Relaxed structures from a DFT study of interstitial Na at the intrinsic stacking fault on (111) in C (Fd-3m)

They can include metastable forms, forms that only their symmetry keeps from distorting, and reference structures, such as a clean host or a free molecule. Many lattices were held, and may come from another functional. Learned potentials proposed many of the starting structures, and made any amorphous part.

A periodic cell with the fault and a point defect at one site (264 C and 1 Na atoms, charge +1), relaxed in r2SCAN:
265
Lattice="7.5537 -4.3611 0 0 8.7223 0 0 0 22.6721" pbc="T T T"
C 6.295 -2.183 1.523
C 2.518 -0.002 1.523
C 5.036 -0.002 1.522
C 1.259 2.178 1.522
C 3.776 2.178 1.522
C 6.294 2.178 1.523
C 0 4.359 1.523
C 2.518 4.359 1.522
C 5.035 4.359 1.523
C 1.259 6.54 1.523
C 3.777 6.54 1.523
C 0 8.72 1.522
C 3.777 -0.729 2.034
C 6.295 -0.729 2.034
C 0 1.451 2.034
C 2.518 1.452 2.034
C 5.035 1.451 2.034
C 1.259 3.632 2.034
C 3.777 3.632 2.034
C 6.295 3.632 2.034
C 0 5.813 2.034
C 2.518 5.813 2.034
C 5.036 5.813 2.034
C 1.259 7.993 2.034
C 3.777 -0.729 3.571
C 6.295 -0.729 3.571
C 0 1.452 3.571
C 2.518 1.452 3.571
C 5.036 1.452 3.571
C 1.259 3.632 3.571
C 3.777 3.632 3.571
C 6.295 3.632 3.571
C 0 5.813 3.571
C 2.518 5.813 3.571
C 5.036 5.813 3.571
C 1.259 7.994 3.571
C 5.036 -1.456 4.082
C 1.259 0.725 4.082
C 3.777 0.725 4.082
C 6.295 0.725 4.082
C 0 2.905 4.082
C 2.518 2.905 4.082
C 5.036 2.905 4.082
C 1.259 5.086 4.082
C 3.777 5.086 4.082
C 6.295 5.086 4.082
C 0 7.267 4.082
C 2.518 7.266 4.082
C 5.036 -1.456 5.619
C 1.259 0.725 5.619
C 3.777 0.725 5.619
C 6.295 0.725 5.619
C 0 2.905 5.619
C 2.518 2.905 5.619
C 5.036 2.905 5.619
C 1.259 5.086 5.619
C 3.777 5.086 5.619
C 6.295 5.086 5.619
C 0 7.266 5.619
C 2.518 7.266 5.619
C 6.294 -2.183 6.13
C 2.518 -0.003 6.131
C 5.036 -0.002 6.131
C 1.259 2.178 6.131
C 3.777 2.178 6.13
C 6.295 2.178 6.13
C 0 4.359 6.13
C 2.518 4.359 6.13
C 5.036 4.359 6.13
C 1.259 6.539 6.13
C 3.777 6.539 6.13
C 0 8.72 6.131
C 6.294 -2.183 7.667
C 2.518 -0.004 7.667
C 5.036 -0.003 7.667
C 1.258 2.178 7.667
C 3.778 2.178 7.667
C 6.295 2.178 7.667
C -0.001 4.359 7.667
C 2.518 4.359 7.667
C 5.036 4.359 7.667
C 1.259 6.538 7.667
C 3.777 6.538 7.667
C -0.001 8.719 7.668
C 7.552 -2.91 8.178
C 3.777 -0.731 8.178
C 6.295 -0.73 8.179
C 2.518 1.451 8.177
C 5.038 1.451 8.178
C 1.258 3.633 8.178
C 3.778 3.633 8.178
C 6.295 3.632 8.179
C 0 5.812 8.179
C 2.518 5.812 8.179
C 5.036 5.812 8.179
C 1.258 7.991 8.178
C 7.55 -2.91 9.713
C 3.779 -0.733 9.713
C 6.296 -0.73 9.716
C 2.518 1.451 9.71
C 5.039 1.451 9.713
C 1.257 3.635 9.713
C 3.778 3.635 9.713
C 6.294 3.631 9.716
C 0 5.812 9.716
C 2.518 5.813 9.716
C 5.036 5.812 9.716
C 1.257 7.99 9.713
C 5.038 -1.458 10.233
C 1.253 0.72 10.221
C 3.783 0.72 10.221
C 6.298 0.723 10.233
C -0.001 2.905 10.232
C 2.518 2.912 10.221
C 5.037 2.905 10.231
C 7.551 2.903 10.233
C 1.259 5.088 10.233
C 3.777 5.088 10.233
C 6.292 5.084 10.233
C 2.518 7.265 10.231
C 5.039 -1.46 11.796
C 7.549 -1.454 11.794
C 1.248 0.717 11.771
C 3.788 0.717 11.771
C 6.299 0.723 11.796
C 2.518 2.918 11.771
C 5.04 2.907 11.794
C 7.551 2.901 11.796
C 1.258 5.089 11.796
C 3.778 5.089 11.796
C 6.29 5.084 11.796
C 2.518 7.261 11.794
C 2.518 1.451 12.237
C 7.544 -2.908 12.308
C 3.78 -0.739 12.308
C 6.295 -0.73 12.323
C 5.046 1.453 12.308
C 1.252 3.639 12.308
C 3.784 3.639 12.308
C 6.294 3.631 12.323
C 0 5.812 12.323
C 2.518 5.812 12.323
C 5.036 5.812 12.323
C 1.255 7.983 12.308
C 2.518 1.451 13.695
C 7.522 -2.917 13.874
C 3.799 -0.753 13.874
C 6.303 -0.735 13.894
C 5.068 1.444 13.873
C 6.286 3.627 13.894
C 1.249 3.663 13.874
C 3.787 3.663 13.874
C 0 5.812 13.895
C 2.518 5.822 13.894
C 5.036 5.812 13.895
C 1.237 7.969 13.874
C 1.164 0.669 14.34
C 3.873 0.669 14.34
C 2.518 3.015 14.34
C 5.05 -1.469 14.416
C 2.518 -1.45 14.417
C 6.313 0.718 14.415
C 0.006 2.902 14.417
C 5.03 2.902 14.417
C 7.539 2.892 14.416
C 1.255 5.104 14.415
C 3.781 5.104 14.415
C 6.277 5.079 14.416
Na 2.518 1.451 15.428
C 5.049 -1.474 15.971
C 7.53 -1.443 15.977
C 1.111 0.639 16.035
C 3.925 0.639 16.035
C 6.316 0.721 15.971
C 5.06 2.919 15.977
C 7.54 2.887 15.971
C 2.518 3.075 16.035
C 1.25 5.106 15.971
C 3.785 5.106 15.971
C 6.273 5.083 15.971
C 2.518 7.238 15.977
C 3.788 -2.185 16.49
C 6.288 -2.192 16.49
C 5.104 -0.042 16.516
C 6.302 2.169 16.49
C 7.486 4.319 16.516
C 0.004 4.369 16.49
C 2.518 4.437 16.516
C 5.032 4.369 16.49
C 1.248 6.537 16.49
C 2.518 -0.1 16.56
C 1.175 2.227 16.56
C 3.861 2.227 16.56
C 6.292 -2.186 18.041
C 6.297 2.175 18.04
C 0.001 4.362 18.041
C 5.035 4.362 18.04
C 1.255 6.538 18.041
C 3.78 6.538 18.041
C 2.518 -0.023 18.064
C 5.054 -0.013 18.057
C 1.241 2.189 18.064
C 3.795 2.189 18.065
C 7.535 4.348 18.057
C 2.518 4.38 18.057
C 2.518 1.451 18.549
C 7.542 -2.914 18.566
C 3.786 -0.737 18.566
C 6.303 -0.734 18.564
C 5.047 1.447 18.566
C 1.257 3.644 18.566
C 3.779 3.644 18.566
C 6.287 3.627 18.563
C 0 5.812 18.555
C 2.518 5.822 18.564
C 5.036 5.812 18.555
C 1.25 7.985 18.566
C 7.549 -2.912 20.101
C 3.781 -0.732 20.101
C 6.299 -0.732 20.1
C 5.04 1.449 20.101
C 2.518 1.451 20.093
C 1.259 3.637 20.101
C 3.777 3.637 20.101
C 6.29 3.629 20.1
C 0 5.812 20.097
C 2.518 5.818 20.1
C 5.036 5.812 20.097
C 1.255 7.99 20.101
C 5.039 -1.458 20.611
C 1.257 0.724 20.607
C 3.778 0.724 20.607
C 6.297 0.723 20.611
C 0.001 2.904 20.612
C 2.518 2.907 20.607
C 5.035 2.904 20.612
C 7.551 2.903 20.611
C 1.259 5.089 20.611
C 3.777 5.089 20.611
C 6.292 5.084 20.611
C 2.518 7.267 20.612
C 5.037 -1.457 22.148
C 1.259 0.724 22.146
C 3.777 0.724 22.146
C 6.296 0.724 22.148
C 0.001 2.904 22.148
C 2.518 2.905 22.146
C 5.035 2.904 22.148
C 7.552 2.904 22.147
C 1.259 5.087 22.148
C 3.777 5.087 22.148
C 6.293 5.085 22.148
C 2.518 7.267 22.148
C 6.295 -2.184 22.659
C 2.518 -0.002 22.658
C 5.036 -0.003 22.657
C 1.259 2.178 22.658
C 3.776 2.178 22.658
C 6.294 2.178 22.659
C 0.001 4.359 22.659
C 2.518 4.359 22.657
C 5.035 4.359 22.659
C 1.259 6.54 22.659
C 3.777 6.54 22.659
C -0.001 8.719 22.657

A periodic cell with the fault and a point defect at one site (264 C and 1 Na atoms, charge +1), relaxed in r2SCAN:
265
Lattice="7.5537 -4.3611 0 0 8.7223 0 0 0 22.6721" pbc="T T T"
C 3.777 -2.18 1.528
C 6.295 -2.181 1.528
C 2.518 -0.001 1.529
C 5.038 -0.001 1.53
C 1.258 2.181 1.529
C 3.778 2.181 1.529
C 6.294 2.18 1.528
C 0 4.361 1.528
C 2.518 4.364 1.53
C 5.035 4.361 1.528
C 7.551 4.36 1.53
C 1.259 6.542 1.528
C 5.036 -2.907 2.039
C 1.258 -0.727 2.04
C 3.777 -0.727 2.04
C 6.296 -0.727 2.04
C -0.001 1.453 2.04
C 2.518 1.454 2.039
C 5.036 1.453 2.04
C 1.259 3.635 2.04
C 3.777 3.635 2.04
C 6.294 3.634 2.04
C 0 5.815 2.039
C 2.518 5.816 2.04
C 5.036 -2.907 3.576
C 1.259 -0.727 3.577
C 3.777 -0.727 3.577
C 6.295 -0.727 3.577
C 0 1.454 3.577
C 2.518 1.454 3.576
C 5.036 1.454 3.577
C 1.259 3.635 3.577
C 3.777 3.635 3.577
C 6.294 3.634 3.577
C 0 5.815 3.576
C 2.518 5.816 3.577
C 6.295 -3.634 4.088
C 2.518 -1.453 4.088
C 5.036 -1.454 4.088
C 1.259 0.727 4.088
C 3.777 0.727 4.088
C 6.295 0.727 4.088
C 0 2.907 4.088
C 2.518 2.908 4.088
C 5.035 2.908 4.088
C 1.259 5.088 4.088
C 3.777 5.088 4.088
C 0 7.269 4.088
C 6.295 -3.634 5.625
C 2.518 -1.453 5.625
C 5.036 -1.454 5.625
C 1.259 0.727 5.625
C 3.777 0.727 5.625
C 6.295 0.727 5.625
C 0 2.907 5.625
C 2.518 2.908 5.625
C 5.036 2.908 5.625
C 1.259 5.088 5.625
C 3.777 5.088 5.625
C 0 7.269 5.625
C 3.777 -2.18 6.136
C 6.295 -2.18 6.136
C 0 0 6.136
C 2.518 0 6.136
C 5.036 0 6.136
C 1.259 2.181 6.136
C 3.777 2.181 6.136
C 6.295 2.181 6.136
C 0 4.361 6.136
C 2.518 4.361 6.136
C 5.036 4.361 6.136
C 1.259 6.542 6.136
C 3.777 -2.18 7.673
C 6.295 -2.18 7.673
C 0 0 7.673
C 2.518 0 7.673
C 5.036 0 7.673
C 1.259 2.181 7.673
C 3.777 2.181 7.673
C 6.295 2.181 7.673
C 0 4.361 7.673
C 2.518 4.361 7.673
C 5.036 4.361 7.673
C 1.259 6.542 7.673
C 5.036 -2.907 8.184
C 1.259 -0.726 8.184
C 3.777 -0.726 8.184
C 6.295 -0.727 8.184
C 0 1.454 8.184
C 2.518 1.454 8.185
C 5.036 1.454 8.184
C 1.259 3.634 8.185
C 3.777 3.634 8.185
C 6.295 3.635 8.184
C 0 5.815 8.184
C 2.518 5.815 8.184
C 5.036 -2.907 9.719
C 1.259 -0.727 9.72
C 3.777 -0.727 9.72
C 6.294 -0.727 9.719
C 0 1.454 9.72
C 2.518 1.454 9.722
C 5.036 1.454 9.72
C 1.259 3.634 9.72
C 3.777 3.634 9.72
C 6.295 3.635 9.719
C 0 5.815 9.719
C 2.518 5.815 9.719
C 6.294 -3.634 10.234
C 2.518 -1.455 10.235
C 5.036 -1.454 10.235
C 7.553 -1.453 10.235
C 1.259 0.727 10.237
C 3.777 0.727 10.237
C 6.295 0.727 10.235
C 2.518 2.907 10.237
C 5.037 2.908 10.235
C 1.258 5.088 10.234
C 3.777 5.088 10.235
C 0 7.268 10.235
C 6.294 -3.633 11.793
C 5.035 -1.455 11.793
C 7.551 -1.452 11.793
C 1.258 0.726 11.798
C 3.778 0.726 11.798
C 6.295 0.728 11.793
C 2.518 2.908 11.798
C 5.039 2.909 11.793
C 1.258 5.088 11.793
C 3.778 5.088 11.793
C 0.001 7.268 11.793
C 2.518 7.265 11.793
C 5.036 -2.907 12.316
C 7.549 -2.905 12.312
C 3.777 -0.732 12.312
C 6.29 -0.724 12.313
C 2.518 1.454 12.32
C 5.04 1.456 12.312
C 1.254 3.637 12.312
C 3.781 3.637 12.312
C 6.299 3.637 12.313
C 0 5.815 12.316
C 2.518 5.809 12.313
C 1.259 7.99 12.312
C 5.036 -2.907 13.879
C 7.542 -2.903 13.869
C 3.779 -0.739 13.869
C 6.287 -0.722 13.871
C 2.518 1.454 13.886
C 5.047 1.458 13.869
C 1.249 3.642 13.869
C 3.786 3.642 13.869
C 6.303 3.639 13.871
C 0 5.815 13.879
C 2.518 5.806 13.871
C 1.257 7.983 13.869
C 6.292 -3.631 14.398
C 5.035 -1.458 14.398
C 7.535 -1.443 14.383
C 1.24 0.716 14.375
C 3.795 0.716 14.375
C 6.298 0.73 14.398
C 2.518 2.929 14.375
C 5.054 2.918 14.383
C 1.255 5.089 14.398
C 3.781 5.089 14.398
C 2.518 7.247 14.382
C 0.001 7.265 14.398
C 6.287 -3.626 15.948
C 5.032 -1.464 15.948
C 7.485 -1.414 15.922
C 1.173 0.677 15.877
C 3.862 0.678 15.877
C 6.302 0.736 15.948
C 5.104 2.947 15.922
C 2.518 3.007 15.877
C 1.248 5.09 15.948
C 3.788 5.09 15.948
C 2.518 7.189 15.922
C 0.004 7.258 15.948
C 2.518 -0.172 16.403
C 1.11 2.267 16.403
C 3.926 2.267 16.403
C 6.273 -2.178 16.467
C 5.06 -0.014 16.461
C 7.54 0.018 16.467
C 6.316 2.183 16.467
C 7.529 4.347 16.461
C 2.518 4.39 16.461
C 5.049 4.379 16.467
C 1.25 6.522 16.467
C 3.785 6.522 16.467
Na 2.518 1.454 17.001
C 6.277 -2.175 18.024
C 0.005 0.003 18.022
C 5.031 0.003 18.022
C 7.54 0.012 18.024
C 6.312 2.186 18.024
C 2.518 4.356 18.022
C 5.05 4.373 18.024
C 1.255 6.524 18.024
C 3.78 6.524 18.024
C 2.518 -0.106 18.102
C 1.167 2.234 18.102
C 3.868 2.234 18.102
C 5.036 -2.907 18.542
C 6.287 -0.722 18.541
C 6.303 3.639 18.541
C 0 5.815 18.542
C 2.518 5.806 18.541
C 7.523 -2.902 18.562
C 3.787 -0.756 18.562
C 5.067 1.459 18.562
C 1.238 3.659 18.562
C 3.797 3.659 18.562
C 1.248 7.966 18.562
C 2.518 1.454 18.733
C 5.036 -2.907 20.092
C 7.542 -2.909 20.105
C 3.784 -0.736 20.105
C 6.292 -0.725 20.091
C 5.047 1.453 20.105
C 1.254 3.645 20.105
C 3.781 3.645 20.105
C 6.297 3.636 20.091
C 0 5.815 20.092
C 2.518 5.812 20.091
C 1.252 7.986 20.105
C 2.518 1.454 20.178
C 5.039 -1.456 20.611
C 7.549 -1.451 20.61
C 1.246 0.72 20.632
C 3.79 0.72 20.632
C 6.299 0.726 20.611
C 2.518 2.923 20.632
C 5.04 2.91 20.61
C 7.55 2.905 20.611
C 1.258 5.093 20.611
C 3.778 5.093 20.611
C 6.29 5.087 20.611
C 2.518 7.264 20.61
C 5.038 -1.455 22.151
C 7.552 -1.452 22.15
C 1.251 0.723 22.161
C 3.784 0.723 22.161
C 6.297 0.726 22.151
C 2.518 2.916 22.161
C 5.038 2.909 22.15
C 7.551 2.906 22.151
C 1.259 5.091 22.151
C 3.777 5.091 22.151
C 6.292 5.087 22.151
C 2.518 7.267 22.15
C 3.778 -2.18 22.663
C 6.294 -2.181 22.663
C 2.518 -0.002 22.664
C 5.04 -0.002 22.667
C 1.257 2.182 22.664
C 3.779 2.182 22.664
C 6.295 2.18 22.663
C 0.001 4.362 22.662
C 2.518 4.367 22.667
C 5.035 4.362 22.663
C 7.549 4.359 22.667
C 1.258 6.542 22.663
